DFT results

hybrid DFT (HSE06) gives a defect pair of C incorporated on the N sublattice and C incorporated on the N sublattice in alpha-gallium nitride a transition level ε(-/2+) measured from the VBM of 1.04 eV, a transition level ε(-/2+) measured down from the CBM of 2.16 eV, a transition level ε(2-/-) measured from the VBM of 1.69 eV and a transition level ε(2-/-) measured down from the CBM of 1.51 eV.
r²SCAN+rVV10 predicts that a dilute Ti solute in δ-Sb₂Te (remark: it replaces Sb; with a chemical potential of 0.0 eV for the replaced atom) has a heat of solution with respect to the pure elemental solute of -1.45 eV.
r²SCAN with HSE06 band edges gives Sr incorporated on the Ag sublattice in silver scandium sulfide (AgScS₂) (No. 164) (remark: further charges may be stable) a transition level ε(0/+) measured from the VBM of 1.92 eV and a donor ionization energy (0/+) of 0.01 eV.
r²SCAN with HSE06 band edges predicts that Er on Sr's site in Sr2PO3N (Pnma) (site 4c at 0.01 0.25 0.2) (remark: further charges may be stable) has a N_unpaired (excluding 4f, q = +1) of 0.00 and a N_unpaired (excluding 4f, q = 0) of 1.